DFT results

C (Fd-3m, No. 227), uniaxial deformation normal to the (110) planes, Poisson effect suppressed
functional: RPBE
remark: not checked against measurements; in r2SCAN an instability sets in before the peak
ideal strength under uniaxial strain (first maximum of the true stress): 108.9 GPa
engineering tensile strain at peak stress: 24 %

Mo (Im-3m, No. 229), uniaxial deformation normal to the (100) planes, Poisson effect suppressed
functional: r²SCAN
remark: not checked against measurements; in r2SCAN an instability sets in before the peak
ideal strength under uniaxial strain (first maximum of the true stress): 47.7 GPa
engineering tensile strain at peak stress: 27 %
ratio of theoretical strength to longitudinal modulus: 0.098

Si (Fd-3m, No. 227), uniaxial deformation normal to the (110) planes, Poisson effect suppressed
functional: r²SCAN
remark: not checked against measurements
ideal strength under uniaxial strain (first maximum of the true stress): 23.2 GPa
engineering tensile strain at peak stress: 27 %
ratio of theoretical strength to longitudinal modulus: 0.117

SiO2 (P3121, No. 152), α-quartz structure, uniaxial strain perpendicular to the (0001) plane, in-plane lattice parameters fixed
functional: PBEsol
remark: not checked against measurements; another distortion may set in much earlier
ideal strength under uniaxial strain (first maximum of the true stress): 56.9 GPa
engineering tensile strain at peak stress: 40.4 %

Ga2O3 (C2/m, No. 12), β-Ga2O3 structure, b < c < a, β = 104°, uniaxial strain perpendicular to (100), in-plane lattice parameters fixed
functional: PBEsol
remark: not checked against measurements; in r2SCAN an instability sets in before the peak
ideal strength under uniaxial strain (first maximum of the true stress): 13.7 GPa
engineering tensile strain at peak stress: 9.0 %

Ru (P63/mmc, No. 194), uniaxial deformation normal to the (0001) planes, Poisson effect suppressed
functional: PBEsol
remark: not checked against measurements; in r2SCAN an instability sets in before the peak
ideal strength under uniaxial strain (first maximum of the true stress): 59.2 GPa
engineering tensile strain at peak stress: 18 %

SiC (P63mc, No. 186), 4H polytype, uniaxial strain perpendicular to (10-10), fixed lateral lattice parameters
functional: r²SCAN
remark: not checked against measurements
ideal strength under uniaxial strain (first maximum of the true stress): 52.2 GPa
engineering tensile strain at peak stress: 16.8 %
ratio of theoretical strength to longitudinal modulus: 0.099

InP (F-43m), in uniaxial strain normal to (100), lateral lattice held
functional: r²SCAN
remark: not checked against measurements
ideal strength under uniaxial strain (first maximum of the true stress): 19.4 GPa
engineering tensile strain at peak stress: 39 %
ratio of theoretical strength to longitudinal modulus: 0.198

Al2O3 (R-3c, No. 167), corundum prototype, 1D strain along the normal to (0001), transverse lattice vectors frozen
functional: RPBE
remark: not checked against measurements; in r2SCAN an instability sets in before the peak
ideal strength under uniaxial strain (first maximum of the true stress): 50.3 GPa
engineering tensile strain at peak stress: 16.9 %

TiN (Fm-3m, No. 225), uniaxial deformation normal to the (110) planes, Poisson effect suppressed
functional: RPBE
remark: not checked against measurements; in r2SCAN an instability sets in before the peak
ideal strength under uniaxial strain (first maximum of the true stress): 51.2 GPa
engineering tensile strain at peak stress: 30 %

TaN (P-6m2, No. 187), structure type WC, uniaxial strain ⊥ (10-10), laterally clamped
functional: PBEsol
remark: not checked against measurements
ideal strength under uniaxial strain (first maximum of the true stress): 65.2 GPa
engineering tensile strain at peak stress: 18 %

Ir (Fm-3m, No. 225), uniaxial deformation normal to the (100) planes, Poisson effect suppressed
functional: RPBE
remark: not checked against measurements; in r2SCAN an instability sets in before the peak
ideal strength under uniaxial strain (first maximum of the true stress): 51.5 GPa
engineering tensile strain at peak stress: 21 %

Si3N4 (P63/m), β-Si3N4-type structure, in uniaxial strain normal to (10-10), lateral lattice held
functional: HSE06 on r2SCAN geometries
remark: not checked against measurements
ideal uniaxial strength at zero transverse strain (estimated at the strain where the r2SCAN stress peaks): 58.7 GPa

RuAl (Pm-3m), in uniaxial strain normal to (110), lateral lattice held
functional: RPBE
remark: not checked against measurements; in r2SCAN an instability sets in before the peak
ideal strength under uniaxial strain (first maximum of the true stress): 33.2 GPa
engineering tensile strain at peak stress: 24 %

Al (Fm-3m, No. 225), uniaxial deformation normal to the (111) planes, Poisson effect suppressed
functional: PBEsol
remark: not checked against measurements; in r2SCAN an instability sets in before the peak
ideal strength under uniaxial strain (first maximum of the true stress): 11.9 GPa
engineering tensile strain at peak stress: 27 %